Simulation summary

Task: estimate the LAK result for an O vacancy in a stack of amorphous SiO2 between W(110) electrodes with 1.8 more O per nm² (6.0 Å from the electrode's outer plane at interface 2, in the amorphous SiO2, at a site bonded to 2 Si, 8.8×10¹³ per cm²) (remark: one site in one model).
Answer: charge state at the electrode Fermi level 0.00 e and defect-induced gain in Bader electrons of the electrode 0.04

Q: What does r²SCAN give for interstitial H in a stack of monoclinic HfO2(001) between Ti3AlC(001) electrodes (5.4 Å from the electrode's outer plane at interface 1, in the monoclinic HfO2, 7.5×10¹³ per cm²) (remark: one site in one model)?
A: The charge state at the electrode Fermi level is -1 e, the defect-induced gain in Bader electrons of the electrode is -0.25, the atoms-in-molecules (AIM) net charge on the hydrogen atom is -0.60 e and the closest-neighbor bond length of the H atom, to Hf is 2.07 angstrom.

Q: What does LAK give for an O vacancy in a TiN(111)/orthorhombic Hf0.5Zr0.5O2/TiN(111) stack with 5.6 extra O atoms per nm² (6.7 Å from the electrode's outer plane at interface 2, in the orthorhombic Hf0.5Zr0.5O2, at a site bonded to 2 Hf + 2 Zr, 6.3×10¹³ per cm²) (remark: one site in one model; the oxide holds a little charge at the Fermi level)?
A: The charge state at the electrode Fermi level is 0.00 e.

Task: estimate the LAK result for an O vacancy in an m-HfO2(010) stack contacted on both sides by TiN(001) electrodes (9.9 Å from the electrode's outer plane at interface 1, in the monoclinic HfO2, at a site bonded to 3 Hf, 9.4×10¹³ per cm²) (remark: one site in one model).
Answer: charge state at the electrode Fermi level 0.00 e and defect-induced gain in Bader electrons of the electrode -0.01